Simulation summary

hydroxylated monoclinic ZrO2(-111), with 4.5 bridging OH per nm², surface Zr atom (bonded to 7 O, and to O of the adsorbate; 1.7 Å below the adsorbate-free surface's top heavy atom) beside intact adsorbed Si(OEt)4, coverage 0.75 per nm² | r2SCAN on r2SCAN+rVV10 geometries (remark: a bond of the surface opens) | net Bader charge of the zirconium atom in the ground state: 2.65 e | final-state Bader charge of Zr, including the core-hole charge: 2.70 e
amorphous In-Ga oxide (In:Ga = 3:1), In atom (bonded to 6 O; 2.93 Å from the defect) at interstitial H (charge +1; as a hydroxyl; nearest metals In at 2.4 Å, In at 2.6 Å, In at 2.6 Å, In at 2.8 Å and In at 2.9 Å) | r2SCAN (remark: such values missed their lab check, which had only other elements; a learned potential made the glass) | ¹¹⁵In C_Q: -131 MHz | asymmetry ηQ of the quadrupole coupling tensor: 0.73
rutile TiO₂, titanium-site platinum (Pt_Ti), charge -1, spin 1/2, about D2h symmetry, nucleus: Ti with 6 O at 1.88 to 1.99 Å, 3.58 Å from the atom with the most spin, mean of 4 alike | HSE06 (remark: hardly checked against measurements for such a metal; the orbital term is left out, and may be large) | axial component of the ⁴⁷Ti hyperfine tensor, (A∥ − a_iso)/2: 1.45 MHz
gaseous CuH(vtms), name: hydrido(vinyltrimethylsilane)copper | G0W0@ωB97X-D3(BJ)//ωB97X-D3(BJ) (remark: not checked against measurements) | binding energy of occupied level 13, counted from the highest, with levels of like energy grouped: 15.1 eV | binding energy of occupied level 14, counted from the highest, with levels of like energy grouped: 15.9 eV | binding energy of occupied level 15, counted from the highest, with levels of like energy grouped: 16.9 eV | binding energy of occupied level 16, counted from the highest, with levels of like energy grouped: 19.9 eV | binding energy of occupied level 17, counted from the highest, with levels of like energy grouped: 22.3 eV | binding energy of occupied level 18, counted from the highest, with levels of like energy grouped: 23.2 eV
amorphous In-Ga-Zn oxide (In:Ga:Zn = 3:1:1), defect-free | r2SCAN ΔSCF (remark: such values missed their lab check; a learned potential made the glass) | change in the average O 1s minus Ga 2p core-level binding-energy separation with respect to crystalline β-Ga₂O₃, mean over 8 quenched samples: -0.41 eV | relative chemical shift of the mean O 1s binding energy with respect to Ga 2p, vs. crystalline β-Ga₂O₃, lowest of 8 quenched samples: -0.46 eV | change in the average core-level binding-energy difference O 1s minus Ga 2p from crystalline β-Ga₂O₃, maximum among 8 quenched samples: -0.34 eV | 1σ variation of the shift in mean ΔBE(O 1s − Ga 2p) across 8 quenched models: 0.04 eV | change in the average core-level binding-energy difference O 1s minus In 3d from crystalline In₂O₃, average of 8 quenched samples: 0.00 eV | Δ⟨BE(O 1s) − BE(In 3d)⟩ vs crystalline In₂O₃, min over 8 quenched samples: -0.08 eV
amorphous In-Ga mixed oxide with a molar In-to-Ga ratio of 2:1, O atom (neighbours Ga at 1.85 Å (which has 4 O), In at 2.19 Å (5 O), In at 2.20 Å (6 O), In at 2.39 Å (6 O); 2.52 Å from the defect) at an O vacancy (charge +2; the missing O was bonded to 3 In; nearest metals In at 1.8 Å, In at 2.1 Å, In at 2.5 Å, In at 3.3 Å and Ga at 3.3 Å), spectral broadening 1 eV, measured ZnO peak used as the energy calibration standard | r2SCAN with half a core hole (remark: not checked against measurements; a learned potential made the glass; includes a lasting rearrangement of the glass) | O K-edge XANES peak height (absolute cross section, peak 1 of 4): 1.21 Mb | σ_abs at O K-edge peak 2 of 4: 0.90 Mb | O K-edge XANES peak cross-section (peak 3 of 4): 0.81 Mb | σ_abs at the 4th of 4 O K-edge maxima: 0.41 Mb
reaction Al(CH₃CH(CH₂)CH₃)2Br* → Al(CH₃CH(CH₂)CH₃)2* + Br* on Al-terminated D023-ZrAl₃(110) | RPBE//rev-vdW-DF2 (remark: a lower path, on which other bonds change too, may exist) | energy barrier for the surface reaction from the adsorbed initial state: 0.17 eV | transition-state energy referenced to the vapour-phase reactant: -0.04 eV
R3m-phase InGaZnO₄ doped on the Ga site at Te/(Te + Ga) = 11.1 at.% (1.4×10²¹ Te atoms/cm³), crystalline, Ga and Zn in distinct layers, ordered neutral dopants, lattice constants fixed at pristine r2SCAN values, dopant site symmetry m, SOC neglected | r2SCAN (remark: not checked against measurements; another form is close in energy, and other methods may prefer it) | magnetic moment per impurity atom: 1 μ_B | spin magnetic moment at the Te site: 0.49 μ_B | contribution of Te's neighbours to the magnetic moment: 0.26 μ_B
As dangling bond backed by two Ga and one As, near the Al₂O₃/As-terminated GaAs(001) interface, 1.6 Å into the GaAs from interface 2, the lower As-terminated (001) face of GaAs against Al2O3, total charge 0, reaction: As-H + H2O → As-OH + H2 | HISS (remark: one path at one site in one model; a route with other bond changes is lower; an end point may not be fully relaxed; more than one step, with one saddle converged; the path dips below its start; a lower spin state wasn't relaxed; not checked against measurements) | ETS − EIS: 2.79 eV
a single Al adatom at a close-packed step of Ni(100) | transition-state theory on RPBE (remark: the same calculation in r2SCAN+rVV10 missed its lab check on barriers) | hopping rate per path along the step edge, at its foot, at 25 °C: 850000 s⁻¹ | hopping rate per path along the step edge, at its foot, at 100 °C: 2e+07 s⁻¹ | hopping rate per path along the step edge, at its foot, at 250 °C: 7.2e+08 s⁻¹ | hopping rate per path along the step edge, at its foot, at 400 °C: 5.3e+09 s⁻¹
aqueous cleavage of the Si-O bond of Si(CH3)2-O in the ring Si(CH3)2O(SiH2O)2 (a cluster model of a low-k organosilicate) by HF with H3O⁺, 3 extra explicit H2O, [preassociated etchant] = 1 M, direct route, no adduct | PBE0-D3(BJ)/SMD//B3LYP-D4 (remark: this method missed its lab check) | activation free energy at 25 °C (largest rise from the reactants or any earlier minimum): 88.3 kJ mol⁻¹ | log10 of the reaction rate per bond in 1/s from the Eyring equation at 25 °C with the preassociated etchant complex at 1 M: -2.7
(0001) face of beta-Si₃N₄ carrying 6.0 NH₂ sites and 6.0 NH sites per nm², band of the scissor of NH2 bonded to Hf and N (mixed with the scissor of NH2 bonded to Hf and Si; one mode per cell) at the reacting site after the step N-HfCl3* + N2H4 → N-HfCl2(NHNH2)* + HCl (earlier: HfCl4 binds at N-H and loses Cl as HCl), slab model with a cell area of 1.5 nm² | PBEsol (remark: not checked against measurements; the product may have lower forms) | integrated IR absorption intensity per cell, polarised along the surface normal: 5.4 km/mol